Q: What does PET-OMat-S (machine-learned potential) give for PbAs2O6 (P-31m)?
A: The V/N is 13 Å³/atom.

Q: What does DFT (PBEsol) give for zinc-blende CdSe (biaxially strained by +0.75% in the (111) plane)?
A: The unit-cell parameter a is 6.107 Å, the ρ is 5.582 g cm⁻³, the mean nearest-neighbour distance is 2.640 Å, the shortest Cd–neighbor distance in the first coordination shell is 2.640 Å, the distance from cadmium to the furthest atom in its first coordination sphere is 2.646 Å and the ε_zz (z normal to the (111) plane) is -0.677 %.
Experiment gives unstrained CdSe (cubic, F-43m) a = 6.05 Å (300 K). Experiment gives unstrained CdSe (zinc blende, F-43m) a density of 5.66 g/cm³.

Q: What does PET-MAD-S 1.6 (machine-learned potential) give for PtCuAl4 (P4/mmm)?
A: The C44 is 47.10 GPa.

Task: estimate the PET-OMAD-S (machine-learned potential) result for Bi2O2Se (I4/mmm) (biaxially strained by +2.4% in the (110) plane) (remark: without LO-TO splitting).
Answer: highest-frequency Γ mode without LO–TO splitting 427 cm⁻¹

Task: estimate the LAK result for Sn3C5 (P-43m) (remark: doubtful).
Answer: near-Fermi-level density of states (DOS, window half-width ≈ 0.2 eV) 0.079 states/eV per atom

Q: What does GLLB-SC give for In2Ge2O7 (Fd-3m) (-1% biaxial strain in the (110) plane)?
A: The calculated lowest direct bandgap is 3.467 eV.
When unstrained In2Ge2O7 (C2/m) is measured, the band gap is 4.43 eV.

Q: What does PBE+D3(BJ) give for InBNP (P-6m2)?
A: The V/N is 17 Å³/atom.

Q: What does PBE+D3(BJ) give for Si4CGe3 (Amm2) (-0.8% strain applied along the [010] axis)?
A: The E(ε) − E(0) is 0.588 meV/atom and the applied uniaxial stress (σ > 0 for tension) is -1.351 GPa.

Q: What does DFT (PBEsol) give for NbMoCN (C2) (biaxially strained by -1% in the (001) plane)?
A: The unit-cell parameter a is 6.300 Å, the lattice constant b is 5.003 Å, the c lattice constant is 5.863 Å, the ρ is 8.657 g cm⁻³, the mean nearest-neighbour distance is 2.164 Å and the shortest C–neighbor distance in the first coordination shell is 2.157 Å.

Q: What does MACE-MPA-0 (machine-learned potential) give for Sr2BiTaO6 (Amm2)?
A: The ΔH_f is -2.6 eV/atom.

Q: What does MACE-MPA-0 (machine-learned potential) give for HfTaNbC3 (P3m1)?
A: The bulk elastic modulus is 331 GPa.

Q: What does PBE0@PBE give for Si2GeO6 (C2) (+1.5% uniaxial strain along [100], other dimensions held)?
A: The calculated band-gap energy is 7.2 eV.

Q: What does r2SCAN meta-GGA give for Zn4SSeTe2 (P-42m)?
A: The calculated band-gap energy is 1.4 eV.

Task: estimate the GW (G0W0 from LDA) result for tetragonal PbTiO3 (P4mm) (+1.6% biaxial strain in the (001) plane).
Answer: calculated lowest direct bandgap 3.356 eV

Q: What does PBEsol+D3(BJ) give for PbSnCl6 (R3)?
A: The V/N is 27 Å³/atom.

Task: estimate the DFT (PBE) result for a sheet of Bi2Se3.
Answer: EA 5.1 eV